We ran DFT-PBE on the (10-11) surface plane of Ag-Al compound AgAl (R-3m, #166) (10.2 Å film) (remark: doubtful) and found that its mean density of states in a window of roughly ±0.2 eV centred on EF is 0.291 states/eV per atom. We ran rev-vdW-DF2 on a 2D slab of MgPbO2 (magnesium lead oxide) (P4mm, #99) (4 layers) and found that its average nearest-neighbor distance is 2.098 angstrom, its thickness d from the bottommost to the topmost atom is 15.42 angstrom and its mean interlayer distance is 4.611 angstrom. We ran DFT-r2SCAN on Nb3Mo3Al2C4 (niobium molybdenum aluminum carbide) (P-3m1, #164) and found that its a-axis lattice constant is 3.074 angstrom and its c-axis lattice parameter is 18.91 angstrom. When Si substituting for P (next to 3 Ga and 1 In) in InGaPAs (Cm) (1 in 8) is calculated with DFT-r2SCAN (remark: doubtful), the total spin moment per cell is 0.322 Bohr magnetons and the maximum atom-resolved spin moment is 0.025 Bohr magnetons. We ran optB86b-vdW on As substituting for Ge in A15 Nb3Ge (Pm-3n) (1 in 8) (remark: doubtful) and found that its mean density of states in a window of roughly ±0.4 eV centred on EF is 0.984 states/eV per atom. We ran DFT-r2SCAN on the NaNO2 (010) surface (Imm2, #44) (5.4 Å film) and found that its average nearest-neighbor distance is 1.518 angstrom, its vertical distance between the film's topmost and bottommost nuclei is 4.810 angstrom and its shortest interatomic distance is 1.237 angstrom. When the (010) surface of CoNiGeSi (Pmc21) (17.5 Å film) is calculated with DFT-PBE, the mean density of states in a window of roughly ±0.2 eV centred on EF is 0.363 states/eV per atom. We ran WC on the (001) surface of ZnSiO3 (C2/m) (5.5 Å film) and found that its IP is 7.07 eV.